Fe at the In position in w-indium mononitride was studied in r2SCAN with HSE06 band edges (remark: an unsure finite-size correction; such peaks were too low in GaN; this method missed its lab check on levels), where its emission peak energy for radiative hole capture in charge state 0 equals 0.33 eV.
Si at the Ta position in ferroelectric lithium metatantalate was studied in r2SCAN with HSE06 band edges (remark: such peaks were too low in GaN; this method missed its lab check on levels), where its photoluminescence peak energy for radiative recombination of a conduction-band electron with the defect in charge state 0 equals 2.82 eV.
Ce at the In position in bixbyite diindium trioxide (24d site, 6-fold O coordination, mean distance 2.19 Å) was studied in r2SCAN with HSE06 band edges + a polaron self-interaction correction (remark: such peaks were too low in GaN; not checked against measurements), where its emission peak energy for radiative hole capture in charge state 0 equals 1.42 eV.
Si at the Sb position in orthorhombic diantimony triselenide (Wyckoff 4c, CN = 5 (Se), d_avg = 2.84 Å) was studied in r2SCAN+rVV10 with HSE06 band edges (remark: a lower state may be missing; such peaks were too low in GaN; this method missed its lab check on levels), where its emission peak energy for radiative hole capture in charge state -1 equals 0.38 eV.
Within r2SCAN with HSE06 band edges, Ru at an interstitial site in cubic C (carbon) [#227] (remark: a lower state may be missing; not converged with the cell's size; such peaks were too low in GaN) is found to have a photoluminescence peak energy for radiative recombination of a conduction-band electron with the defect in charge state +1 of 2.73 eV.
Within r2SCAN with HSE06 band edges, interstitial Fe in zinc-blende GaAs [F-43m] (remark: a lower state may be missing; such peaks were too low in GaN) is found to have an emission peak energy for radiative hole capture in charge state 0 of 0.85 eV.
Within r2SCAN with HSE06 band edges, As at the N position in alpha-trisilicon tetranitride [#159] (Wyckoff 6c, CN = 3 (Si), d_avg = 1.73 Å) (remark: such peaks were too low in GaN) is found to have a photoluminescence peak energy for radiative recombination of a conduction-band electron with the defect in charge state +1 of 3.99 eV.
Within r2SCAN with HSE06 band edges, B at the O position in triclinic ordered Hf0.5Zr0.5O2 [#2] (at the 2i position of the ordered alloy, a site surrounded by 1 Hf, 2 Zr and 1 O atoms at 2.20 Å on average) (remark: such peaks were too low in GaN) is found to have a photoluminescence peak energy for radiative recombination of a conduction-band electron with the defect in charge state +4 of 1.02 eV.